Calculated properties

* free-standing monolayer 2H-MoTe2: dielectric-dependent range-separated hybrid r²SCAN (remark: such values missed their lab check) energy of the top of the valence band, referenced to the vacuum level -5.40 eV
* amorphous In-Ga-Zn-O (In:Ga:Zn = 2:1:2), O atom (bonded to 1 In, 1 Ga and 3 Zn at 1.86 to 2.49 Å), defect-free quenched configuration #4: r²SCAN with semicore states (remark: such values missed their lab check; a learned potential made the glass; the sign means little, as η is near 1) ¹⁷O C_Q -1.68 MHz
* diamond cubic silicon, S substitutional (SSi), charge +1, spin 1/2, about C3v symmetry, nucleus: Si with 3 Si at 2.35 Å and 1 S at 2.42 Å, 3.97 Å from the atom with the most spin: hybrid DFT (HSE06) (remark: the isotropic part lacks core polarization) isotropic part of the ²⁹Si hyperfine tensor -19.6 MHz, anisotropic ²⁹Si hyperfine constant b (A∥ = a + 2b) -10.4 MHz
* free-standing (111) slab of polar orthorhombic (Pca21) ZrO₂ with 5 cation layers, P along c, adsorption of 2 OH⁻ on the P+ surface and 2 H⁺ on the P− surface per 46 Å²: r²SCAN+rVV10 (remark: not checked against measurements) ⟨M–O⟩ bond length of 3-coordinated O at the positive polar (P⁺) termination 2.17 Å, mean Bader charge of 3-coordinate oxygen at the positively polarised face -1.34 e, ⟨M–O⟩ bond length of 4-coordinated O at the positive polar (P⁺) termination 2.19 Å, mean Bader charge of 4-coordinate oxygen at the positively polarised face -1.34 e, mean bond distance to the cations for 2-coordinate OH on the positively polarised face 2.23 Å, mean q_Bader of OH bound to 2 cations (P+ surface) -0.72 e
* substitutional Cl at the Ru site 4.3 Å below the Al-terminated RuAl(100) surface: rev-vdW-DF2 signed vertical distance of Cl above the clean slab's top atoms -4.58 Å, shift of Cl from its lattice site 0.52 Å, closest chlorine–aluminum contact distance 2.35 Å, closest chlorine–ruthenium contact distance 2.64 Å, net Bader charge of Cl -0.88 e, maximum atomic displacement d_max in the host 0.28 Å
* amorphous In-Ga-O with In:Ga = 1:2, In atom (neighbours O at 2.12, 2.13, 2.15, 2.16 and 2.22 Å; nearest metal Ga at 3.15 Å; 4.81 Å from the defect) at an O vacancy (charge +1; the missing O was bonded to 2 Ga; nearest metals Ga at 1.7 Å, Ga at 1.9 Å, Ga at 2.6 Å, In at 3.3 Å and In at 3.6 Å): HSE06 on r²SCAN geometries (remark: not checked against measurements; a learned potential made the glass; this method's Ga and In couplings were 30 to 70% too small in two measured radicals; the isotropic part lacks core polarization; this form is never the stable one in HSE06) A_iso(¹¹⁵In) 114 MHz, smallest-magnitude principal value of the ¹¹⁵In hyperfine tensor 107 MHz, middle eigenvalue of the In-115 hyperfine matrix (ordered by magnitude) 108 MHz, largest-magnitude principal value of the ¹¹⁵In hyperfine tensor 126 MHz
* the reaction Mo(NH2)(CO)3* → Mo(CO)3* + NH2* on Mo/N-terminated β-Mo2N(001): r²SCAN+rVV10//rev-vdW-DF2 (remark: this method puts whole depositions too far uphill) surface reaction energy ΔE, each adsorbate in its own cell 0.15 eV
* amorphous In-Ga-Zn-O (In:Ga:Zn = 3:1:2), O atom (bonded to 1 In, 1 Ga and 2 Zn at 1.87 to 2.17 Å), defect-free quenched configuration #1: DFT (r2SCAN) (remark: such values missed their lab check; a learned potential made the glass) ¹⁷O C_Q -3.09 MHz, asymmetry parameter of the nuclear quadrupole interaction 0.45
* a-SiO₂ with a surface OH coverage of 4.1 per nm², reaction O-[C5H15N2Si]* + MoCl5 → O-MoCl4* + [C5H15N2Si]Cl at a full inhibitor layer of tris(dimethylamino)(methyl)silane (bound by SiMe(NMe2)3 + H* → SiC5H15N2* + C2H7N; 1.4 per nm²), less one molecule per cell,, simulation cell cross-section 1.45 nm²: r²SCAN+rVV10 (remark: one patch of a glass that a learned potential made; the slab has a lower form) Bader net atomic charge of the reacting O at the saddle point -1.52 e, Bader net atomic charge of the reacting Si at the saddle point 2.97 e, Bader net atomic charge of the reacting Mo at the saddle point 2.12 e, Bader net atomic charge of the reacting Cl at the saddle point -0.55 e
* Al3Y in P63/mmc, 0.2 at.% excess Al: r²SCAN + dilute-defect thermodynamics (remark: this method missed its lab check on diffusion in compounds) Q_eff for basal-plane diffusion via Al vacancies at 300 °C, E_f + Em 4.14 eV, Ea = E_f + Em for diffusion in the ab plane mediated by Al antisite-vacancy pairs at 300 °C, effective value 3.67 eV, Ea = E_f + Em for diffusion in the ab plane mediated by Y antisite-vacancy pairs at 300 °C, effective value 8.22 eV, effective activation energy of diffusion perpendicular to the c axis at 300 °C, Al interstitial mechanism, formation and migration included 3.07 eV
* gaseous SiCl2(OH2), name: aquadichlorosilicon: ωB97M-V without VV10//ωB97X-D3(BJ) (remark: not checked against measurements) rotationally averaged electronic polarisability in the static limit 10.2 Å^3
* bare (0001) face of ruthenium, (diisopropylamino)silane adsorbed on a full inhibitor layer of aniline (bound by aniline → C6H6N* + ½ H2; 1.9 per nm²), less one molecule per cell,, simulation cell cross-section 1.57 nm²: r²SCAN+rVV10 shortest adsorbate–surface Si–Ru distance (Si of the adsorbate, Ru of the surface) 2.30 Å, height of the precursor Si atom above the topmost heavy atom of the undisturbed layer -0.4 Å, net charge of the adsorbed molecule by Bader charge analysis 0.27 e
* pristine Mo(110) compared with an amorphous Si₃N₄ surface carrying 4.3 NH₂ and 4.3 NH groups per nm², initial uptake of MoCl5 after the inhibitor N,N-dimethylaniline (100 Pa; a full layer wherever it stays), precursor pressure of 10 Pa: transition-state theory on rev-vdW-DF2//r²SCAN+rVV10 (no better than guessing on published processes) (remark: this method missed its lab check on sticking probabilities; first steps on ideal surfaces, not a film's selectivity; one patch of a glass that a learned potential made; the limits are for a further step that takes 1 s or no time; the slab has a lower form; this approach missed its lab check on selectivity; uptake on Mo(110) may be too high; uptake on Si3N4 may be too high) lower bound on log10(r_uptake on Mo(110) / r_uptake on Si₃N₄) at 400 °C -1.2, lower bound on log10(r_uptake on Mo(110) / r_uptake on Si₃N₄) at 550 °C -4.4, upper limit of log10 of the uptake rate on Mo(110) over that on Si₃N₄ at 400 °C 0.5, upper limit of log10 of the uptake rate on Mo(110) over that on Si₃N₄ at 550 °C 1.4
* an interstitial O2 molecule in amorphous InGaZnO4 of low density (5.24 g/cm³), at a site beside a void where it rests at charge 0 as a triplet O2 molecule, with O bonded to no metal, and O bonded to no metal, Fermi level at the conduction band minimum, against O2 gas: HISS (remark: a learned potential made the glass; not checked against measurements, and a related check on crystals missed; without dispersion; one site in one model) formation energy in charge state 0 -0.03 eV
* iridium in Fm-3m, slip of u = 0.5b, with b = 1/6[11-2], on the (111) plane, in a short simulation cell: DFT (r2SCAN) (remark: not checked against measurements) GSFE 709 mJ/m²
* amorphous Al2O3 with 7.2 OH per nm², reaction B2H6 → B2H6* (in which its B-H bond parts), 1.11 nm² cell: HSE06-D3(BJ)//r²SCAN+rVV10 (remark: not checked against measurements; one patch of a glass that a learned potential made; other bonds change too; the slab has a lower form) reaction energy from the separated reactants to the adsorbed products -0.98 eV
* gas-phase reaction TaCl5 + H2 → TaHCl4 + HCl: PBE0-D3(BJ) (remark: not checked against measurements) reaction enthalpy at 298 K 107.5 kJ mol⁻¹, reaction entropy change at 298 K, 1 bar 39 J/(mol K)
* the gas-phase dissociation GaMe(iPr)⁻ → GaMe + iPr⁻: ωB97M-V//ωB97X-D3(BJ) (remark: not checked against measurements) energy of dissociation at 0 K 2.32 eV
* cyclic CCHCHCH(O)CHCH adsorbed on the Mo(110) surface: optB88-vdW//rev-vdW-DF2 (remark: the same calculation in rev-vdW-DF2 missed its lab check) formation energy referenced to gas-phase H₂O, CH₄ and H₂ 4.74 eV
* bare W(110), surface W atom (bonded to 10 W, and to Cl of the adsorbate; 0.1 Å above the adsorbate-free surface's top heavy atom; one of 2 alike) beside the adsorbed product of the step MoO2Cl2 → MoOCl2* + O*, coverage 0.88 per nm²: r²SCAN on r²SCAN+rVV10 geometries (remark: the product may have lower forms) Bader charge on W in the ground state 0.12 e, Bader charge on W in the core-hole state, including the charge of the hole -0.45 e, peak-to-peak variation of the initial-state tungsten 4f7/2 shift among like atoms 0.25 eV
* near-interface O vacancy with H incorporated in an amorphous Al₂O₃/bixbyite In₂O₃(001) stack, 7.3 Å from interface 1, on the bixbyite In₂O₃ side: hybrid DFT (HSE06) (remark: one site in one model; shallow levels aren't counted; the passivant doesn't stay bonded at the defect; its depth differs with its charge) energetically favoured defect charge with the Fermi level at the VB edge of bixbyite-type In₂O₃ 3 e, energetically favored defect charge for a Fermi energy at the bottom of the bixbyite In₂O₃ conduction band 1 e
* amorphous Si3N4 with 4.3 NH2 and 4.3 NH per nm², Mo(CO)6 adsorbed on a full inhibitor layer of hexafluoroacetylacetone (enol) (bound by Hhfac + NH2* → C5HO2F6* + NH3; 1.7 per nm²), 1.16 nm² cell: rev-vdW-DF2//r²SCAN+rVV10 (remark: not checked against measurements; one patch of a glass that a learned potential made; the slab has a lower form) adsorption energy of the intact molecule, negative when bound -0.36 eV
* gas-phase dissociative ionization e⁻ + Ga(C5Me5) → Ga + C5Me5⁺ + 2 e⁻: PBE0-D3(BJ)//ωB97X-D3(BJ) (remark: not checked against measurements) thermodynamic threshold energy at 0 K 9.99 eV
* Si₃Ge (space group P-4m2) in which Sb replaces 6.25% of the Ge atoms (7.5×10²⁰ cm⁻³), ordered alloy, neutral dopants in a periodic supercell, undoped r2SCAN lattice parameters, without SOC: HSE06 on r²SCAN geometries (remark: not checked against measurements; the sampled k-points may miss some valleys) EF relative to the CB edge 0.471 eV